{"formula": "intermetallic Sc11Ni4Zn9", "sg": "Cmmm", "xc": "DFT (r2SCAN)", "plasma frequency [eV]": 2.82, "rms Fermi velocity [×10⁵ m/s]": 2.98, "resistivity times mean free path [×10⁻¹⁶ Ω m²]": 20.7, "lowest plasma frequency [eV]": 1.64, "highest plasma frequency [eV]": 4.17, "resistivity times mean free path along best axis [×10⁻¹⁶ Ω m²]": 10.8}
{"formula": "intermetallic La6Pd2Au", "sg": "Immm", "xc": "DFT (r2SCAN)", "plasma frequency [eV]": 1.71, "rms Fermi velocity [×10⁵ m/s]": 1.89, "resistivity times mean free path [×10⁻¹⁶ Ω m²]": 34.7, "lowest plasma frequency [eV]": 1.67, "highest plasma frequency [eV]": 1.78, "resistivity times mean free path along best axis [×10⁻¹⁶ Ω m²]": 31.6}
{"formula": "intermetallic Sr3Mg2Bi4", "sg": "C2/m", "xc": "r2SCAN+rVV10", "plasma frequency [eV]": 1.56, "rms Fermi velocity [×10⁵ m/s]": 4.33, "resistivity times mean free path [×10⁻¹⁶ Ω m²]": 95.6, "lowest plasma frequency [eV]": 0.78, "highest plasma frequency [eV]": 2.04, "resistivity times mean free path along best axis [×10⁻¹⁶ Ω m²]": 60.4}
{"formula": "intermetallic Sc2NiZn3", "sg": "R-3m", "xc": "DFT (r2SCAN)", "plasma frequency [eV]": 4.65, "rms Fermi velocity [×10⁵ m/s]": 4.63, "resistivity times mean free path [×10⁻¹⁶ Ω m²]": 10.9, "lowest plasma frequency [eV]": 4.50, "highest plasma frequency [eV]": 4.72, "resistivity times mean free path along best axis [×10⁻¹⁶ Ω m²]": 10.6}
{"formula": "intermetallic MgZrGa2", "sg": "P4/mmm", "xc": "DFT (r2SCAN)", "plasma frequency [eV]": 5.51, "rms Fermi velocity [×10⁵ m/s]": 8.85, "resistivity times mean free path [×10⁻¹⁶ Ω m²]": 15.2, "lowest plasma frequency [eV]": 5.31, "highest plasma frequency [eV]": 5.89, "resistivity times mean free path along best axis [×10⁻¹⁶ Ω m²]": 14.2}
{"formula": "calcium copper gallium silicide (CaCu2GaSi)", "sg": "Imm2", "xc": "DFT (r2SCAN)", "plasma frequency [eV]": 5.58, "rms Fermi velocity [×10⁵ m/s]": 7.60, "resistivity times mean free path [×10⁻¹⁶ Ω m²]": 12.6, "lowest plasma frequency [eV]": 4.86, "highest plasma frequency [eV]": 6.36, "resistivity times mean free path along best axis [×10⁻¹⁶ Ω m²]": 10.9}
{"formula": "intermetallic Cu7Ag", "sg": "Cmmm", "xc": "DFT (r2SCAN)", "plasma frequency [eV]": 8.88, "rms Fermi velocity [×10⁵ m/s]": 11.4, "resistivity times mean free path [×10⁻¹⁶ Ω m²]": 7.24, "lowest plasma frequency [eV]": 8.83, "highest plasma frequency [eV]": 8.92, "resistivity times mean free path along best axis [×10⁻¹⁶ Ω m²]": 7.15}
{"formula": "Mg7Ag", "sg": "I4/mmm", "xc": "DFT (r2SCAN)", "plasma frequency [eV]": 7.61, "rms Fermi velocity [×10⁵ m/s]": 10.9, "resistivity times mean free path [×10⁻¹⁶ Ω m²]": 9.54, "lowest plasma frequency [eV]": 7.59, "highest plasma frequency [eV]": 7.66, "resistivity times mean free path along best axis [×10⁻¹⁶ Ω m²]": 9.47}